{"formula": "Sr2ZrTiO6", "sg": "Fm-3m", "xc": "PBE+SOC", "remark": "doubtful: it includes the strain energy of another functional's geometry", "energy of mixing from SrTiO3 and SrZrO3 in the Pm-3m structure [meV/atom]": 2.773}